r²SCAN run on Li2AgGeF8 in Cmmm finished: conduction-band effective mass = 25.00 m0
r²SCAN run on Ag₆SbAsS₆ in R3, #146 finished: conduction-band effective mass = 0.46 m0